Simulation summary

[r2SCAN] HfVSi in No. 129: mean on site force constant (Hf) = 205 N/m, mean on site force constant (V) = 210 N/m, mean on site force constant (Si) = 211 N/m
[r2SCAN] r-TiAl2: plasma energy = 3.4 eV, root mean square Fermi speed = 0.47 ×10⁶ m/s, coupling weighted logarithmic mean phonon energy = 29 meV, coupling weighted root mean square phonon energy = 32 meV, lambda times mean square phonon energy = 170 meV², phonon energy below which half of lambda lies = 29 meV
[r²SCAN+U] Ba2W3O10 in No. 12: net magnetic moment = 0.00 μB/atom
[r²SCAN+rVV10] CsP7 in No. 57, at T = 600 K: cubic forces at classical thermal displacements percent of harmonic = 23, four phonon percent of heat carrying phonons scattering = 31, tunnelling percent of conductivity = 30